gaseous S(O)H2, name: dihydridooxosulfur by B2GP-PLYP-D3(BJ)//ωB97X-D3(BJ) (remark: not checked against measurements) => adiabatic ionization energy 10.05 eV, adiabatic electron affinity (the anion is in loosely held pieces) 0.80 eV, anion vertical detachment energy (the anion is in loosely held pieces) 2.99 eV
α-gallium nitride, point defect Zn_Ga, charge-state-specific ground-state geometry by DD-r2SCAN (remark: not checked against measurements) => relaxation volume (charge 0) 2.3 Å³, slope of the formation energy with tensile biaxial strain in the (001) plane (charge 0) -24 meV/%, slope of the formation energy with tensile strain under uniaxial stress along [100] (charge 0, minimum over orientations) -36 meV/%, slope of the formation energy with tensile strain under uniaxial stress along [100] (charge 0, maximum over orientations) 6 meV/%
MgCp2 adsorbed on bare MgO(100), molecular adsorption, coverage 0.71 nm⁻² by r2SCAN+rVV10 => shortest nonbonded distance from adsorbate C to surface Mg 3.05 Å, largest change in Mg-C bond length on adsorption 0.013 Å
beta-gallium oxide [C2/m], point defect Co_Ga, charge +1, spin 1/2, on the Ga site with 6 O at a mean 2.00 Å, about Cs symmetry, nucleus: Ga with 6 O at 1.92 to 2.13 Å, 3.09 Å from the atom with the most spin, mean of 2 alike by HSE (remark: the isotropic part lacks core polarization) => isotropic ⁶⁹Ga hyperfine coupling a 9.69 MHz, axial ⁶⁹Ga hyperfine coupling b (A∥ = a + 2b) 1.05 MHz
fluorinated monoclinic HfO2(-111), with 18.3 F per nm², ligand transfer F* + BCl3 → Cl* + BFCl2, which hands Cl to a top Hf atom (originally bonded to 5 F and 3 O; already with 2 Cl in place of as many F; already 2.8 Å from its original site), 1.31 nm² cell by RPBE//r2SCAN+rVV10 (remark: r2SCAN+rVV10 missed its lab check on barriers; a higher saddle may lie on the way; other bonds change too; the saddle covers only a later part of the step; the starting surface has a lower form; the surface is metastable, as it has a lower form) => transition-state energy (relative to the separated reactants) 0.97 eV
gas-phase dissociative electron attachment e⁻ + Me2CO → CH3C(O)CH2 + H⁻, parent molecule: acetone by B2GP-PLYP-D3(BJ)//ωB97X-D3(BJ) (remark: not checked against measurements) => thermochemical threshold energy at 0 K 3.53 eV
reaction Al(dmap)* → Al* + dmap* on Cu(111), dmap: 1-dimethylamino-2-propoxide by optB88-vdW//rev-vdW-DF2 (remark: this method puts whole depositions too far uphill) => reaction energy (each species adsorbed separately) 1.74 eV
gas-phase dissociative electron attachment e⁻ + Si(O)MeF → Si(O)Me + F⁻ by ωB97M-V//ωB97X-D3(BJ) (remark: not checked against measurements) => thermochemical threshold energy at 0 K 3.10 eV
elementary step H* + Ti(CH₃CH(CH₂)CH₃)Cl₃* → CH₃CH(CH₃)CH₃* + TiCl₃* on Al₃Ti(110) (Al termination) by harmonic transition-state theory on r2SCAN+rVV10//rev-vdW-DF2 (remark: the same calculation in rev-vdW-DF2 missed its lab check on barriers; may include the slab's own magnetism) => log10 of the backward rate constant in s⁻¹ (300 °C, per site at unit coverages) 1.7
non-crystalline Si₃N₄ with 4.3 surface NH₂ and 4.3 surface NH per square nanometer, reaction N-H* + benzaldehyde → N-(benzaldehyde·H)*, simulation cell cross-section 1.16 nm² by r2SCAN+rVV10 (remark: not checked against measurements; its edge-sharing tetrahedra may be unusually reactive; one patch of a glass that a learned potential made; the slab has a lower form) => reaction energy (from the separated reactants to the adsorbed products) -1.02 eV
α-cristobalite SiO2(101) with 4.9 single silanols per nm², etch step (*NH)2(*O)SiF + HF(g) + HF(g) → (*NH)(*O)SiF2···*NH2 + HF(g) (HF adding across the Si-N back bond, with a second HF as the proton's relay; NH in place of two of the site's O neighbours), 1.63 nm² cell by ωB97M-V//r2SCAN+rVV10 with a CCSD(T) cluster correction (remark: not checked against measurements) => co-adsorption energy of both molecules before reaction (negative if bound) -0.80 eV, reaction energy (from the separated reactants to the separated products) -0.23 eV, reaction energy (from the separated reactants to the adsorbed products, before desorption) -0.82 eV
IGZO [P2/m], (V_O–V_Ga) defect complex, cation-ordered structure, O site coordinated by 2 Ga + 2 Zn (mean distance 1.99 Å), total magnetic moment 1 μB for q = 0 and 0 μB for q = -1 by HISS (remark: such values missed their lab check) => emission width at 0 K (electron capture at charge 0) 0.52 eV
amorphous LiAl, melt-quenched by r2SCAN on PBEsol geometries (remark: a learned potential made the glass) => density of states at the Fermi level 0.26 states/(eV atom), energy above the Fd-3m crystal 0.126 eV/atom
Cu₂O(100) with bridging OH at an areal density of 5.6/nm², standing in for copper's native oxide, reaction OH* + Hacac → acac* + H2O (Hacac = acetylacetone (enol)), lateral cell area 1.43 nm², under 10 Pa of gas by transition-state theory on r2SCAN+rVV10 (remark: this method missed its lab check on sticking probabilities) => log10 of the net rate per site in s⁻¹, ignoring competing reactions (150 °C) 1.4, log10 of the net rate per site in s⁻¹, ignoring competing reactions (250 °C) 1.0, log10 of the net rate per site in s⁻¹, ignoring competing reactions (350 °C) 0.8, log10 of the net rate per site in s⁻¹, ignoring competing reactions (450 °C) 0.6
gaseous AlBr3(NH2Me) by PBE0-D3(BJ) => Al-Br distance (centre to ligand) 2.273 Å, Al-N distance (centre to ligand) 1.991 Å, intrinsic atomic orbital charge on the central Al 0.80 e, Bader charge on the central Al 2.38 e
single Hf atom adsorbed on a suspended 2H-MoSe₂ monolayer by HSE (remark: the same atoms are lower as another defect; the spin is unsure; such sites, shapes and spins missed their lab check) => net spin moment (charge +2) 2 μB
the gas-phase dissociative ionization e⁻ + CHF2CH2 → CHF2⁺ + CH2 + 2 e⁻, parent molecule: 2,2-difluoroethyl radical by PBE0-D3(BJ)//ωB97X-D3(BJ) (remark: not checked against measurements) => thermochemical threshold energy at 0 K 13.09 eV
the reaction SiI3N(C(CH3)(NCH(CH3)2))(CH(CH3)2)* → SiI2N(C(CH3)(NCH(CH3)2))(CH(CH3)2)* + I* on Co/Si-terminated CoSi(100) by harmonic transition-state theory on optB88-vdW//rev-vdW-DF2 (remark: the same calculation in rev-vdW-DF2 missed its lab check on barriers; an adsorbate has partly split; a lower, chelated state may have been missed; only an estimate, as no saddle converged) => log10 of the forward rate constant in s⁻¹ (200 °C) 11.2, log10 of the forward rate constant in s⁻¹ (300 °C) 11.4, log10 of the forward rate constant in s⁻¹ (400 °C) 11.5
extra Ga atom in H-free amorphous silicon oxycarbide with 9% C, defect charge 0, energetically preferred site of each cell, arithmetic mean over cells by r2SCAN+rVV10 on r2SCAN geometries (remark: not checked against measurements; the glass is a bond-switching model) => solution energy (against bulk Ga) 1.44 eV, solution energy (against a free Ga atom) -1.59 eV
O-deficient site (V_O) with added F close to the a-Al₂O₃/a-InGaZnO₄ interface, a-InGaZnO₄ side of interface 1, d = 6.4 Å by HISS (remark: one site in one model; the defect moves or rebonds away from this site; a lower structure may be missing; not checked against measurements) => binding energy (positive if bound) relative to a free F atom (Fermi level at the VBM of amorphous InGaZnO4) 1.20 eV, binding energy (positive if bound) relative to a free F atom (Fermi level at mid-gap of amorphous InGaZnO4) 2.97 eV
substitutional Cl at the O site in a-InGaZnO with In:Ga:Zn = 1:3:2, host O site with Ga/Zn/Ga/Zn neighbours originally at 1.84/1.98/2.01/2.16 Å by HSE (remark: a learned potential made the glass; not checked against measurements; one site in one model; the ion has left its site, so it's more like an interstitial near a neutral vacancy; a lower form of another sort isn't counted) => transition level below conduction band (+1/-1) -0.27 eV
amorphous Ga-Zn oxide (Ga:Zn = 2:1), O atom (bonded to 1 Ga and 3 Zn at 1.90 to 2.08 Å), defect-free, quenched sample 2 by r2SCAN with semicore states (remark: such values missed their lab check; a learned potential made the glass; the sign means little, as η is near 1) => quadrupole coupling C_Q of ¹⁷O -2.58 MHz
gas-phase dissociative ionization e⁻ + C4F10 → n-C4F9⁺ + F + 2 e⁻, parent molecule: decafluorobutane by PBE0-D3(BJ)//ωB97X-D3(BJ) => thermochemical threshold energy at 0 K 14.10 eV
amorphous In-Ga-Zn-O (In:Ga:Zn = 5:1:6), O vacancy (charge +1; the missing O was bonded to 2 In, 1 Ga and 1 Zn; nearest metals Ga at 1.8 Å, In at 2.0 Å, Zn at 2.4 Å, In at 2.7 Å and In at 3.6 Å) by HSE (remark: not checked against measurements; a learned potential made the glass) => energy relative to the mean of the two neighbouring charge states (positive if this form is never stable) 0.86 eV